Simulation summary

## TiBe2C2 (space group P-3m1)
DFT-r2SCAN results
formation energy: -0.5 eV/atom

## HAsO3 (space group Cm)
r2SCAN+rVV10 results
formation energy: -1.2 eV/atom

## VBr5 (space group Pmmn)
r2SCAN+D4 results
formation energy: -0.7 eV/atom

## Mn2FeSe3 (space group P6_3/mcm)
r2SCAN+rVV10 results
volume: 19 Å³/atom

## CsSc(CO3)2 (space group R-3m)
DFT-r2SCAN results
shear modulus: 28 GPa
Young's modulus: 70 GPa

## KAuTe (space group R3m)
DFT-r2SCAN results
computed band gap: 0.0 eV

## Cs2ScTa3O10 (space group Cm)
DFT-r2SCAN results
shear modulus: 36 GPa
Young's modulus: 93 GPa

## Pt2InPb2 (space group P6_3/mmc)
DFT-r2SCAN results
volume: 23 Å³/atom

## Th2PuO6 (space group P-3m1)
DFT-r2SCAN results
largest atomic moment: 3.64 μB
magnetisation: 0.00 T

## Ca2Co3O8 (space group P-1)
r2SCAN+U+rVV10 results
remark: the magnetic order is undecided
largest atomic moment: 0.90 μB
magnetisation: 0.08 T
lead of parallel spins over the best other order: -4 meV per magnetic atom

## HfCo6Be6 (space group C2/m)
DFT-r2SCAN results
magnetic moment: 0.6 μB/atom

## Pa2Au2In (space group P4/mbm)
DFT-r2SCAN results
bulk modulus: 107 GPa